At the r²SCAN+D4 level, the (0001) face of Zn2NCl (space group #164) shows a surface energy of 0.10 J/m².